Simulation summary

formula & space group & case & theory & bulk modulus B0 [GPa] & observed \\
\hline
stishovite (SiO2) & - & - & PBEsol & 293 & bulk modulus = 298 GPa (stishovite, isothermal, derived from shock data, shock Hugoniot data) \\
Ta2AsP & Pc & - & PET-OMAD-S (machine-learned potential) & 192 & - \\
Al2CuAg & P2/m & - & PET-OMAD-S (machine-learned potential) & 112 & - \\
Pt & Fm-3m & - & LDA & 308 & bulk modulus = 280 GPa (isothermal) \\
zinc-blende AlP & - & -1% (001) biaxial strain & PBEsol & 90 & unstrained AlP (F-43m): bulk modulus = 95 GPa \\
InAlZnSe4 & I-4 & - & PET-OMAD-S (machine-learned potential) & 36 & - \\
Al2TaTi & P4/mmm & - & PBEsol & 142 & - \\
Al2RhTi & P3m1 & - & PET-MAD-S 1.6 (machine-learned potential) & 118 & - \\
AgNa3Br4 & Pm-3m & - & PBEsol & 29 & - \\
AlAgNi & I4mm & - & PBEsol & 143 & - \\
HfTaC2 & P4/mmm & - & PET-MAD-S 1.6 (machine-learned potential) & 241 & - \\
MoTiN2 & P-6m2 & - & r²SCAN & 325 & - \\